| crystal | space group | system | functional | remark | density of states within about 0.4 eV of the Fermi level [states/eV per atom] |
|---|---|---|---|---|---|
| AuIn2 | Fm-3m | Mo substituting for Au, 1 in 8 | hybrid DFT (HSE06) | - | 0.337 |
| monoclinic ordered Ta₀.₂₅Nb₀.₇₅As₀.₂₅P₀.₇₅ | Cm, #8 | nitrogen substitutional on phosphorus (site 5 of 6), substituted fraction x = 1/12 | DFT-PBEsol | doubtful: it relaxed to a cell whose proportions differ from the given one's by over 8% | 0.242 |
| monoclinic Sc₅Se₈ | C2/m, #12 | neutral vacancy on the scandium sublattice (site 3 of 3), 26 atoms per supercell | DFT (r2SCAN) | doubtful: the cell, or its vacuum, may be too small for this result | 0.430 |
| tetragonal Ti₂Ni₂Al | P4/mbm, #127 | - | hybrid DFT (HSE06) | - | 0.437 |